{"compound": "L12 CuAu3", "system": "r2SCAN structure", "method": "hybrid DFT (HSE06)", "ρ₀λ figure of merit in the constant-mean-free-path approximation [×10⁻¹⁶ Ω m²]": 10.8}
{"compound": "amorphous mixed oxide of indium, gallium and zinc in the atomic proportions 1:1:2", "system": "O atom (bonded to 2 In and 1 Zn; 3.23 Å from the defect) at an O vacancy holding one H (charge +1; as H on metal; the missing O was bonded to 1 In and 2 Zn; nearest metals Zn at 1.8 Å, Zn at 1.9 Å, In at 2.8 Å, Zn at 2.8 Å and Zn at 3.3 Å)", "method": "HSE06 on r2SCAN geometries", "remark": "such values missed their lab check; a learned potential made the glass", "oxygen-17 quadrupolar coupling C_Q [MHz]": 4.90}
{"compound": "substitutional N on the O site in amorphous In-Ga-O (In:Ga = 1:5)", "system": "at an O site originally bonded to Ga at 1.89 Å, Ga at 1.93 Å, Ga at 2.06 Å, Ga at 2.28 Å", "method": "DD-PBE0", "remark": "a learned potential made the glass; not checked against measurements, and a related check on crystals missed; a single hole may be bound too weakly; one site in one model", "E_CBM - E(0/-1) [eV]": 1.83, "E(0/-1) - E_VBM [eV]": 2.51}
{"compound": "an isolated pair of neutral Ga and Pd atoms", "system": "lowest electronic state found, spin-unrestricted", "method": "scalar-relativistic LDA", "remark": "unlike r2SCAN's", "number of excess majority-spin electrons at a distance of 0.5 Å": 1, "number of excess majority-spin electrons at a distance of 0.9 Å": 1, "number of excess majority-spin electrons at a distance of 1 Å": 1}